* yttrium–cadmium neutral-atom pair in isolation, unrestricted formalism, lowest electronic state obtained: scalar-relativistic r²SCAN net number of unpaired spins (0.3 Å apart) 1, net number of unpaired spins (0.35 Å apart) 3, net number of unpaired spins (0.4 Å apart) 3, net number of unpaired spins (0.45 Å apart) 3, net number of unpaired spins (0.5 Å apart) 3, net number of unpaired spins (0.6 Å apart) 5
* indium–lanthanum neutral-atom pair in isolation, unrestricted formalism, lowest electronic state obtained: scalar-relativistic PBE0 (remark: unlike r2SCAN's) net number of unpaired spins (0.6 Å apart) 4
* gallium–rhodium neutral-atom pair in isolation, unrestricted formalism, lowest electronic state obtained: scalar-relativistic Hartree-Fock (remark: unlike r2SCAN's) net number of unpaired spins (0.3 Å apart) 2, net number of unpaired spins (0.5 Å apart) 2, net number of unpaired spins (0.9 Å apart) 2, net number of unpaired spins (1 Å apart) 2, net number of unpaired spins (1.1 Å apart) 2, net number of unpaired spins (1.2 Å apart) 2
* tantalum–iridium neutral-atom pair in isolation, unrestricted formalism, lowest electronic state obtained: scalar-relativistic r²SCAN net number of unpaired spins (1.2 Å apart) 2, net number of unpaired spins (1.3 Å apart) 2, net number of unpaired spins (1.8 Å apart) 2, net number of unpaired spins (2 Å apart) 2